Simulation summary

FrMnAs [#129] by r2SCAN+rVV10 => number of electrons in occupied 3d states per Mn atom 5.5, Mn 3d-band center vs. VBM (occupied states) -2.91 eV, number of electrons in occupied 4s states per As atom 1.7, As 4s-band center vs. VBM (occupied states) -10.41 eV, number of electrons in occupied 4p states per As atom 4.6, As 4p-band center vs. VBM (occupied states) -2.17 eV
Mg3NbPd12 [P4/mmm] by r²SCAN => number of electrons in occupied 4d states per Nb atom 3.9, Nb 4d-band center vs. E_F (occupied states) -3.21 eV, number of electrons in occupied 4d states per Pd atom 9.4, Pd 4d-band center vs. E_F (occupied states) -2.72 eV
stannite-type Cu2HgSnTe4 by r2SCAN+rVV10 => number of electrons in occupied 3d states per Cu atom 9.8, Cu 3d-band center vs. E_F (occupied states) -2.46 eV, number of electrons in occupied 5d states per Hg atom 10, Hg 5d-band center vs. E_F (occupied states) -7.43 eV, number of electrons in occupied 5s states per Sn atom 1.4, Sn 5s-band center vs. E_F (occupied states) -8.37 eV
Nd2Ni12As7 [#174] by r²SCAN => number of electrons in occupied 4p states per As atom 3.8, As 4p-band center vs. E_F (occupied states) -4.87 eV